{"compound": "AgHgGaTe3", "space_group": "Cm", "method": "HSE06 with spin-orbit coupling", "uniaxial spin fraction at the CB edge (HSE06) [%]": 92, "HSE06 spin-splitting energy ΔE at the CBM [meV]": 15, "HSE06 band gap including spin-orbit coupling [eV]": 0.33, "HSE06 VB-edge uniaxial spin fraction [%]": 81, "valence-band-edge spin splitting calculated with HSE06 [meV]": 26, "Rashba spin-orbit coupling parameter at the bottom of the conduction band in HSE06 [eV Å]": 1.22}
{"compound": "orthorhombic BiCdCaSrAs", "space_group": "Cmc21, #36", "method": "HSE06 with spin-orbit coupling", "uniaxial spin fraction at the CB edge (HSE06) [%]": 95, "HSE06 spin-splitting energy ΔE at the CBM [meV]": 66, "HSE06 band gap including spin-orbit coupling [eV]": 0.33, "HSE06 VB-edge uniaxial spin fraction [%]": 96, "valence-band-edge spin splitting calculated with HSE06 [meV]": 30, "Rashba spin-orbit coupling parameter at the bottom of the conduction band in HSE06 [eV Å]": 1.68}
{"compound": "BaGaSnH", "space_group": "P3m1", "method": "HSE06 with spin-orbit coupling", "uniaxial spin fraction at the CB edge (HSE06) [%]": 50, "HSE06 spin-splitting energy ΔE at the CBM [meV]": 0.000, "HSE06 band gap including spin-orbit coupling [eV]": 0.74, "valence-band-edge spin splitting calculated with HSE06 [meV]": 0.000, "energy separation between the VBM and the split-off band in HSE06 [eV]": 0.400, "Rashba spin-orbit coupling parameter at the bottom of the conduction band in HSE06 [eV Å]": 0.09}
{"compound": "hexagonal AuCN", "space_group": "P6mm, #183", "method": "HSE06 with spin-orbit coupling", "uniaxial spin fraction at the CB edge (HSE06) [%]": 100, "HSE06 spin-splitting energy ΔE at the CBM [meV]": 26, "HSE06 band gap including spin-orbit coupling [eV]": 1.60, "valence-band-edge spin splitting calculated with HSE06 [meV]": 0.000, "Rashba spin-orbit coupling parameter at the bottom of the conduction band in HSE06 [eV Å]": 0.89, "HSE06 overall share of conduction-band-edge spins along a single axis [%]": 50}
{"compound": "InSeCl", "space_group": "Cm", "method": "HSE06 with spin-orbit coupling", "uniaxial spin fraction at the CB edge (HSE06) [%]": 56, "HSE06 spin-splitting energy ΔE at the CBM [meV]": 0.000, "HSE06 band gap including spin-orbit coupling [eV]": 2.68, "HSE06 VB-edge uniaxial spin fraction [%]": 100, "valence-band-edge spin splitting calculated with HSE06 [meV]": 84, "Rashba spin-orbit coupling parameter at the bottom of the conduction band in HSE06 [eV Å]": 0.13}
{"compound": "orthorhombic SbBrF2", "space_group": "Ama2, #40", "method": "HSE06 with spin-orbit coupling", "uniaxial spin fraction at the CB edge (HSE06) [%]": 99, "HSE06 spin-splitting energy ΔE at the CBM [meV]": 66, "HSE06 band gap including spin-orbit coupling [eV]": 4.18, "HSE06 VB-edge uniaxial spin fraction [%]": 75, "valence-band-edge spin splitting calculated with HSE06 [meV]": 2, "Rashba spin-orbit coupling parameter at the bottom of the conduction band in HSE06 [eV Å]": 0.94}
{"compound": "orthorhombic Hg2TeO3", "space_group": "Pma2, #28", "method": "HSE06 with spin-orbit coupling", "uniaxial spin fraction at the CB edge (HSE06) [%]": 97, "HSE06 spin-splitting energy ΔE at the CBM [meV]": 23, "HSE06 band gap including spin-orbit coupling [eV]": 2.94, "valence-band-edge spin splitting calculated with HSE06 [meV]": 0.000, "Rashba spin-orbit coupling parameter at the bottom of the conduction band in HSE06 [eV Å]": 0.33, "Rashba spin-orbit coupling parameter at the top of the valence band in HSE06 [eV Å]": 0.03}
{"compound": "HTeO2F", "space_group": "P212121", "method": "HSE06 with spin-orbit coupling", "uniaxial spin fraction at the CB edge (HSE06) [%]": 100, "HSE06 spin-splitting energy ΔE at the CBM [meV]": 28, "HSE06 band gap including spin-orbit coupling [eV]": 5.04, "HSE06 VB-edge uniaxial spin fraction [%]": 57, "valence-band-edge spin splitting calculated with HSE06 [meV]": 3, "Rashba spin-orbit coupling parameter at the bottom of the conduction band in HSE06 [eV Å]": 0.33}
{"compound": "orthorhombic Bi3KO4Cl2", "space_group": "Amm2, #38", "method": "HSE06 with spin-orbit coupling", "uniaxial spin fraction at the CB edge (HSE06) [%]": 54, "HSE06 spin-splitting energy ΔE at the CBM [meV]": 251, "HSE06 band gap including spin-orbit coupling [eV]": 3.15, "valence-band-edge spin splitting calculated with HSE06 [meV]": 44, "Rashba spin-orbit coupling parameter at the bottom of the conduction band in HSE06 [eV Å]": 1.52, "HSE06 overall share of conduction-band-edge spins along a single axis [%]": 53}
{"compound": "BrF3", "space_group": "Cmc21", "method": "HSE06 with spin-orbit coupling", "uniaxial spin fraction at the CB edge (HSE06) [%]": 92, "HSE06 spin-splitting energy ΔE at the CBM [meV]": 37, "HSE06 band gap including spin-orbit coupling [eV]": 4.03, "HSE06 VB-edge uniaxial spin fraction [%]": 100, "valence-band-edge spin splitting calculated with HSE06 [meV]": 2, "Rashba spin-orbit coupling parameter at the bottom of the conduction band in HSE06 [eV Å]": 0.32}
{"compound": "HgI2", "space_group": "Cmc21", "method": "HSE06 with spin-orbit coupling", "uniaxial spin fraction at the CB edge (HSE06) [%]": 77, "HSE06 spin-splitting energy ΔE at the CBM [meV]": 11, "HSE06 band gap including spin-orbit coupling [eV]": 2.38, "valence-band-edge spin splitting calculated with HSE06 [meV]": 4, "linear-in-k spin-splitting parameter of the conduction band edge from HSE06 [eV Å]": 0.21, "HSE06 overall share of conduction-band-edge spins along a single axis [%]": 77, "experimental value": "band gap = 2.39 eV (β)"}
{"compound": "KNaPb2O3", "space_group": "P2221", "method": "HSE06 with spin-orbit coupling", "uniaxial spin fraction at the CB edge (HSE06) [%]": 52, "HSE06 spin-splitting energy ΔE at the CBM [meV]": 137, "HSE06 band gap including spin-orbit coupling [eV]": 1.64, "HSE06 VB-edge uniaxial spin fraction [%]": 42, "valence-band-edge spin splitting calculated with HSE06 [meV]": 10, "Rashba spin-orbit coupling parameter at the bottom of the conduction band in HSE06 [eV Å]": 1.22}
{"compound": "orthorhombic CdIBr", "space_group": "Pmc21, #26", "method": "HSE06 with spin-orbit coupling", "uniaxial spin fraction at the CB edge (HSE06) [%]": 75, "HSE06 spin-splitting energy ΔE at the CBM [meV]": 12, "HSE06 band gap including spin-orbit coupling [eV]": 3.14, "HSE06 VB-edge uniaxial spin fraction [%]": 66, "valence-band-edge spin splitting calculated with HSE06 [meV]": 47, "Rashba spin-orbit coupling parameter at the bottom of the conduction band in HSE06 [eV Å]": 0.43}
{"compound": "trigonal CdTl2As2Te5", "space_group": "P3m1, #156", "method": "HSE06 with spin-orbit coupling", "uniaxial spin fraction at the CB edge (HSE06) [%]": 50, "HSE06 spin-splitting energy ΔE at the CBM [meV]": 24, "HSE06 band gap including spin-orbit coupling [eV]": 0.36, "valence-band-edge spin splitting calculated with HSE06 [meV]": 85, "Rashba spin-orbit coupling parameter at the bottom of the conduction band in HSE06 [eV Å]": 1.08, "HSE06 overall share of conduction-band-edge spins along a single axis [%]": 50}
{"compound": "orthorhombic TlK2PO4", "space_group": "Imm2, #44", "method": "HSE06 with spin-orbit coupling", "uniaxial spin fraction at the CB edge (HSE06) [%]": 75, "HSE06 spin-splitting energy ΔE at the CBM [meV]": 5, "HSE06 band gap including spin-orbit coupling [eV]": 4.79, "HSE06 VB-edge uniaxial spin fraction [%]": 86, "valence-band-edge spin splitting calculated with HSE06 [meV]": 3, "Rashba spin-orbit coupling parameter at the bottom of the conduction band in HSE06 [eV Å]": 0.11}
{"compound": "monoclinic TlGeI2Cl", "space_group": "Cm, #8", "method": "HSE06 with spin-orbit coupling", "uniaxial spin fraction at the CB edge (HSE06) [%]": 99, "HSE06 spin-splitting energy ΔE at the CBM [meV]": 47, "HSE06 band gap including spin-orbit coupling [eV]": 0.95, "HSE06 VB-edge uniaxial spin fraction [%]": 54, "valence-band-edge spin splitting calculated with HSE06 [meV]": 1, "Rashba spin-orbit coupling parameter at the bottom of the conduction band in HSE06 [eV Å]": 1.48}